DFT results

Within AM05, Na3Li2Cl5 (C2/m) is found to have a formation energy from the elements of -1.89 eV per atom.
HfTi2SiO8 (Pmm2) was studied in PW91 (remark: doubtful: it includes the strain energy of another functional's geometry), where its formation energy from the elements equals -2.98 eV per atom.
Within PBEsol, Mo4Al2CO (P-3m1) is found to have a formation energy from the elements of -0.31 eV per atom.
Within r2SCAN, HfZr2TiSi4 (Pmm2) is found to have a formation energy from the elements of -0.51 eV per atom.
ZnCuO2 (P4mm) was studied in LDA (remark: doubtful: it includes the strain energy of another functional's geometry), where its formation energy from the elements equals -0.87 eV per atom.
Within PBEsol, LaPb2TaO6 (R3) (R3 atomic arrangement with 59% mixed pairs) is found to have a formation energy from the elements of -2.34 eV per atom.
TiMoN2 (P-3m1) (P-3m1 order with 62% unlike pairs) was studied in PBEsol, where its formation energy from the elements equals -1.22 eV per atom.
MgAg2SnS4 (I-4) was studied in PBE, where its formation energy from the elements equals -0.56 eV per atom.